First-principles data

At the r2SCAN level, an O atom (bonded to 2 In, 1 Ga and 1 Zn; 3.45 Å from the defect) at an O vacancy (charge +2; the missing O was bonded to 1 In, 2 Ga and 1 Zn; nearest metals Ga at 2.1 Å, Ga at 2.2 Å, In at 2.5 Å, Zn at 2.8 Å and Ga at 3.7 Å) in amorphous InGaZnO4 of low density (5.53 g/cm³) (remark: not checked against measurements; a learned potential made the glass; without the cell's charged background, about 0.2 eV higher per unit of positive charge; with the core hole its sign may differ) shows an O 1s binding energy shift without final-state effects, relative to the O average in the defect-free film of 0.57 eV and an initial-state chemical shift of the O 1s XPS binding energy from the same atom's defect-free value of 0.10 eV.
At the r2SCAN level, an O atom (bonded to 2 In and 2 Zn; 3.05 Å from the defect) at an O vacancy holding one H (charge +1; as H on metal; the missing O was bonded to 2 In and 2 Zn; nearest metals In at 2.1 Å, Zn at 2.2 Å, Zn at 2.6 Å, In at 2.6 Å and Zn at 3.3 Å) in amorphous In-Zn-O with In:Zn = 2:1 (remark: not checked against measurements; a learned potential made the glass; without the cell's charged background, about 0.2 eV higher per unit of positive charge; with the core hole its sign may differ) shows an O 1s binding energy shift without final-state effects, relative to the O average in the defect-free film of 0.05 eV and an initial-state chemical shift of the O 1s XPS binding energy from the same atom's defect-free value of 0.09 eV.
According to r2SCAN, an O atom (of a hydroxyl; neighbours Ga at 1.99 Å (which has 5 O), In at 2.23 Å (4 O), In at 2.33 Å (6 O); H at 1.033 Å; 1.03 Å from the defect) at an O vacancy holding two H (charge +2; as one H on metal and a hydroxyl; the missing O was bonded to 3 In and 1 Zn; nearest metals In at 1.9 Å, In at 2.3 Å, Zn at 2.6 Å, In at 2.8 Å and In at 3.4 Å) in amorphous multicomponent oxide with In, Ga and Zn cations in a mole ratio of 10:1:1 (remark: not checked against measurements; a learned potential made the glass; without the cell's charged background, about 0.2 eV higher per unit of positive charge; with the core hole its sign may differ) has an O 1s binding energy shift without final-state effects, relative to the O average in the defect-free film of 0.81 eV and an initial-state chemical shift of the O 1s XPS binding energy from the same atom's defect-free value of 0.49 eV.
According to r2SCAN, an O atom (bonded to 3 In and 1 Ga; 3.67 Å from the defect) at an O vacancy holding one H (charge -1; as H on metal; the missing O was bonded to 1 In and 2 Zn; nearest metals Zn at 1.9 Å, Zn at 2.2 Å, In at 2.4 Å, In at 2.8 Å and Zn at 3.1 Å) in amorphous multicomponent oxide with In, Ga and Zn cations in a mole ratio of 2:1:3 (remark: not checked against measurements; a learned potential made the glass; it may ionize in a larger cell; metals trap two of the electrons, and in HSE06 such forms are almost never as stable as charge +1; without the cell's charged background, about 0.2 eV higher per unit of positive charge; with the core hole its sign may differ) has an O 1s binding energy shift without final-state effects, relative to the O average in the defect-free film of 0.39 eV and an initial-state chemical shift of the O 1s XPS binding energy from the same atom's defect-free value of -0.09 eV.
At the r2SCAN level, an O atom (bonded to 1 In and 3 Ga; to 1 In and 2 Ga without the defect; 3.01 Å from the defect) at an O vacancy holding one H (charge +1; as H on metal; the missing O was bonded to 3 Ga; nearest metals Ga at 1.8 Å, Ga at 2.3 Å, Ga at 2.8 Å, Ga at 3.0 Å and Ga at 3.1 Å) in amorphous multicomponent oxide with In, Ga and Zn cations in a mole ratio of 1:4:1 (remark: not checked against measurements; a learned potential made the glass; without the cell's charged background, about 0.2 eV higher per unit of positive charge; with the core hole its sign may differ) shows an O 1s binding energy shift without final-state effects, relative to the O average in the defect-free film of -0.20 eV and an initial-state chemical shift of the O 1s XPS binding energy from the same atom's defect-free value of 0.16 eV.
At the r2SCAN level, an O atom (of a hydroxyl; neighbours Ga at 1.89 Å (which has 4 O), In at 2.17 Å (6 O); H at 0.994 Å; 0.99 Å from the defect) at interstitial H (charge +1; as a hydroxyl; nearest metals Ga at 2.4 Å, In at 2.5 Å, Ga at 2.7 Å, Ga at 2.8 Å and In at 3.2 Å) in amorphous multicomponent oxide with In, Ga and Zn cations in a mole ratio of 2:2:1 (remark: not checked against measurements; a learned potential made the glass; without the cell's charged background, about 0.2 eV higher per unit of positive charge; with the core hole its sign may differ) shows an O 1s binding energy shift without final-state effects, relative to the O average in the defect-free film of 0.26 eV and an initial-state chemical shift of the O 1s XPS binding energy from the same atom's defect-free value of 0.24 eV.
At the r2SCAN level, an O atom (bonded to 2 In and 1 Ga; 3.44 Å from the defect) at an O vacancy holding one H (charge -1; as H on metal; the missing O was bonded to 1 In and 2 Ga; nearest metals Zn at 1.7 Å, In at 1.8 Å, In at 2.3 Å, In at 2.4 Å and Ga at 3.5 Å) in amorphous multicomponent oxide with In, Ga and Zn cations in a mole ratio of 4:1:1 (remark: not checked against measurements; a learned potential made the glass; metals trap two of the electrons, and in HSE06 such forms are almost never as stable as charge +1; without the cell's charged background, about 0.2 eV higher per unit of positive charge; with the core hole its sign may differ) shows an O 1s binding energy shift without final-state effects, relative to the O average in the defect-free film of 0.20 eV and an initial-state chemical shift of the O 1s XPS binding energy from the same atom's defect-free value of -0.21 eV.
According to r2SCAN, an O atom (bonded to 2 Ga and 1 Zn; 2.87 Å from the defect) at interstitial H (charge -1; as H on metal; nearest metals Zn at 1.6 Å, Zn at 1.8 Å, Zn at 1.9 Å, Zn at 3.3 Å and Zn at 3.4 Å) in amorphous Ga-Zn-O with Ga:Zn = 1:5 (remark: not checked against measurements; a learned potential made the glass; usually not the lowest form at this charge; without the cell's charged background, about 0.2 eV higher per unit of positive charge; with the core hole its sign may differ) has an O 1s binding energy shift without final-state effects, relative to the O average in the defect-free film of 0.17 eV and an initial-state chemical shift of the O 1s XPS binding energy from the same atom's defect-free value of -0.05 eV.
According to r2SCAN, an O atom (bonded to 4 In; 3.01 Å from the defect) at an O vacancy holding one H (charge -1; as H on metal; the missing O was bonded to 3 In and 1 Zn; nearest metals In at 1.7 Å, In at 2.3 Å, In at 2.5 Å, In at 2.5 Å and Zn at 3.5 Å) in amorphous In-Zn-O with In:Zn = 1:1 (remark: not checked against measurements; a learned potential made the glass; it may ionize in a larger cell; metals trap two of the electrons, and in HSE06 such forms are almost never as stable as charge +1; without the cell's charged background, about 0.2 eV higher per unit of positive charge; with the core hole its sign may differ) has an O 1s binding energy shift without final-state effects, relative to the O average in the defect-free film of 0.29 eV and an initial-state chemical shift of the O 1s XPS binding energy from the same atom's defect-free value of -0.05 eV.
At the PBEsol on HSE06 geometries level, the model's only O atom bonded to three Hf and one Si in the amorphous HfO2 in a stack of HfO2/SiO2 on Si(001) (model 2) (remark: atoms' shifts narrowly missed their lab check; one small model of the interface; includes this model's interface dipole) shows an initial-state O 1s binding-energy shift (relative to the mean line inside the amorphous SiO2 on the channel's upper face) of 0.09 eV.
According to r2SCAN, an O atom (bonded to 2 Ga and 1 Zn; 3.40 Å from the defect) at an O vacancy (charge 0; the missing O was bonded to 1 Ga and 2 Zn; nearest metals Ga at 1.5 Å, Zn at 1.6 Å, Zn at 2.0 Å, Ga at 3.1 Å and Zn at 3.6 Å) in amorphous Ga-Zn-O with Ga:Zn = 1:2 (remark: not checked against measurements; a learned potential made the glass; with the core hole its sign may differ) has an O 1s binding energy shift without final-state effects, relative to the O average in the defect-free film of 0.20 eV and an initial-state chemical shift of the O 1s XPS binding energy from the same atom's defect-free value of -0.09 eV.
According to r2SCAN, an O atom (bonded to 1 Ga and 3 Zn; 3.09 Å from the defect) at interstitial H (charge +1; as a hydroxyl; nearest metals Zn at 2.3 Å, Ga at 2.4 Å, Ga at 2.7 Å, Zn at 2.8 Å and Zn at 3.2 Å) in amorphous multicomponent oxide with In, Ga and Zn cations in a mole ratio of 1:1:4 (remark: not checked against measurements; a learned potential made the glass; includes a lasting rearrangement of the glass; without the cell's charged background, about 0.2 eV higher per unit of positive charge; with the core hole its sign may differ) has an O 1s binding energy shift without final-state effects, relative to the O average in the defect-free film of 0.35 eV and an initial-state chemical shift of the O 1s XPS binding energy from the same atom's defect-free value of 0.06 eV.
According to r2SCAN, an O atom (bonded to 1 In, 2 Ga and 1 Zn; to 2 Ga and 1 Zn without the defect; 2.27 Å from the defect) at interstitial H (charge -1; as H on metal; nearest metals Ga at 1.7 Å, In at 1.9 Å, In at 3.0 Å, Ga at 3.0 Å and In at 3.2 Å) in amorphous multicomponent oxide with In, Ga and Zn cations in a mole ratio of 2:1:2 (remark: not checked against measurements; a learned potential made the glass; usually not the lowest form at this charge; without the cell's charged background, about 0.2 eV higher per unit of positive charge; with the core hole its sign may differ) has an O 1s binding energy shift without final-state effects, relative to the O average in the defect-free film of -0.01 eV and an initial-state chemical shift of the O 1s XPS binding energy from the same atom's defect-free value of -0.12 eV.
According to r2SCAN, an O atom (bonded to 4 In; 2.55 Å from the defect) at an O vacancy (charge +2; the missing O was bonded to 2 In and 1 Ga; nearest metals In at 2.2 Å, In at 2.5 Å, Ga at 3.0 Å, Ga at 3.1 Å and In at 3.3 Å) in amorphous multicomponent oxide with In, Ga and Zn cations in a mole ratio of 3:1:2 (remark: not checked against measurements; a learned potential made the glass; includes a lasting rearrangement of the glass; without the cell's charged background, about 0.2 eV higher per unit of positive charge; with the core hole its sign may differ) has an O 1s binding energy shift without final-state effects, relative to the O average in the defect-free film of -0.15 eV and an initial-state chemical shift of the O 1s XPS binding energy from the same atom's defect-free value of -0.14 eV.
According to r2SCAN, an O atom (bonded to 4 In; 3.49 Å from the defect) at interstitial H (charge -1; as H on metal; nearest metals In at 1.9 Å, In at 2.0 Å, Ga at 2.8 Å, Ga at 3.2 Å and In at 3.4 Å) in amorphous In-Ga-O with In:Ga = 3:1 (remark: not checked against measurements; a learned potential made the glass; usually not the lowest form at this charge; without the cell's charged background, about 0.2 eV higher per unit of positive charge; with the core hole its sign may differ) has an O 1s binding energy shift without final-state effects, relative to the O average in the defect-free film of 0.14 eV and an initial-state chemical shift of the O 1s XPS binding energy from the same atom's defect-free value of 0.04 eV.
At the r2SCAN level, an O atom (bonded to 1 In, 2 Ga and 1 Zn; 3.33 Å from the defect) at an O vacancy (charge 0; the missing O was bonded to 1 In and 2 Ga; nearest metals In at 1.6 Å, Ga at 1.7 Å, Ga at 2.9 Å, In at 3.1 Å and Zn at 3.4 Å) in amorphous multicomponent oxide with In, Ga and Zn cations in a mole ratio of 1:2:1 (remark: not checked against measurements; a learned potential made the glass; includes a lasting rearrangement of the glass; with the core hole its sign may differ) shows an O 1s binding energy shift without final-state effects, relative to the O average in the defect-free film of -0.56 eV and an initial-state chemical shift of the O 1s XPS binding energy from the same atom's defect-free value of -0.51 eV.